DFT results

Calculations on brittle cleavage parallel to the (101) crystallographic plane of RuO2 (ruthenium oxide) (P42/mnm) (rutile structure, cleaved between atomic layers 0.99 Å apart, both surfaces O-terminated) with DFT (r2SCAN) (remark: alternating moments, which are left out, would lower it) yield a tensile stress across the cleavage plane when rigidly opened by 1.05 Å of 16.5 GPa, a tensile stress across the cleavage plane when rigidly opened by 1.4 Å of 8.80 GPa, a tensile stress across the cleavage plane when rigidly opened by 1.9 Å of 3.68 GPa, a tensile stress across the cleavage plane when rigidly opened by 2.6 Å of 1.16 GPa and a tensile stress across the cleavage plane when rigidly opened by 3.6 Å of 0.18 GPa.